## titanium nitride (Ti$_{2}$N) (P4$_{2}$/mnm), phosphorus trapped by the titanium vacancy, P next to 5 Ti and 1 N, host N displaced off the lattice sites
r2SCAN+rVV10 on rescaled r2SCAN geometries results
remark: not checked against measurements; the lowest interstitial has a host atom off its site, which may take a high barrier to reach; in the undisturbed crystal it would dissolve less, bind to vacancies more strongly and perhaps move faster
binding energy of interstitial P to the vacancy (positive if they attract, without zero-point energy): 1.43 eV
binding energy of interstitial P to the vacancy (positive if they attract, with zero-point energy from r2SCAN): 1.45 eV